Within r2SCAN, a Ga atom (neighbours O at 1.74, 1.76 and 1.78 Å; nearest metal Ga at 3.07 Å; 2.49 Å from the defect) at an O vacancy (charge +2; the missing O was bonded to 1 In, 1 Ga and 1 Zn; nearest metals Zn at 2.2 Å, Ga at 2.5 Å, In at 2.7 Å, Ga at 3.2 Å and In at 3.4 Å) in amorphous phase of InGaZnO4 (3 K/ps quench) (remark: not checked against measurements; a learned potential made the glass; without the cell's charged background, about 0.2 eV higher per unit of positive charge; with the core hole its sign may differ) is found to have a Ga 1s BE shift (initial state only) vs. mean Ga BE of the defect-free film of 0.94 eV and a Ga 1s binding energy shift in the initial-state approximation, relative to the same atom without the defect of 1.44 eV.